Computed values

K2Ba2BiSb (space group P-4m2) (m/n superlattice, m = 1, n = 1) was studied in B1WC, where its computed band gap equals 1.6 eV.
Within LDA, 2H-tungsten(IV) sulfide (space group P63/mmc) (at p = 4 GPa) is found to have a computed band gap of 0.7 eV. In experiments on WS2 (2H, P63/mmc) at ambient pressure, the band gap is 1.35 eV (single crystal, 300 K, indirect, optical absorption).